DFT results

Formula; Space group; System; Method; net p-electron spin within the atom's projector augmented-wave sphere [electrons]
α-aluminum(III) oxide; R-3c; complex formed by interstitial O and Y incorporated on the Al sublattice, charge +2, spin 1, about C1 symmetry, nucleus: O with 1 O at 1.38 Å and 3 Al at 1.88 to 2.04 Å, 5.26 Å from the atom with the most spin; HSE; 0.037
aluminium nitride (AlN); -; complex formed by C incorporated on the N sublattice and C incorporated on the N sublattice, charge +3, spin 1/2, about Cs symmetry, nucleus: N with 5 Al at 1.87 to 2.19 Å, 4.34 Å from the atom with the most spin; HSE; 0.010
monoclinic zirconium(IV) oxide; -; Os incorporated on the Zr sublattice, charge 0, spin 1, about C1 symmetry, nucleus: O with 1 Os at 2.05 Å and 3 Zr at 2.18 to 2.33 Å, 2.05 Å from the atom with the most spin; HSE; 0.047